Simulation summary

When the (20-21) surface of hexagonal BeCa$_2$Si$_3$ (P6/mmm) is calculated with r2SCAN meta-GGA, the surface energy is 0.9 J/m2.
We ran r2SCAN meta-GGA on cubic RuGe (Pm-3m) and found that its shear modulus is 75.1 GPa and its Young's modulus is 204 GPa.